DFT results

When wurtzite ZnO (+3.6% [0001]/[11-20] shear strain) is calculated with DFT-PBE, the wavenumber of the lowest-lying optical phonon at the Brillouin zone centre (negative if imaginary) is 90.81 cm⁻¹.

When RhAuPb4 (I422) (+1.6% uniaxial strain along [110], other dimensions held) is calculated with DFT-r2SCAN, the computed band gap E_g is 0.00 eV.

We ran DFT-r2SCAN on L10 TiAl ((100)-plane biaxial strain: +2.4%) (remark: without LO-TO splitting) and found that its highest optical phonon frequency at Γ is 288 cm⁻¹.

When MgZnO2 (P3m1) is calculated with DFT (LDA), the G_H is 44.74 GPa, the polycrystalline Young's modulus (Hill) is 121.8 GPa, the elastic stiffness c11 is 217.2 GPa, the elastic stiffness c12 is 127.3 GPa and the elastic stiffness c13 is 111.3 GPa.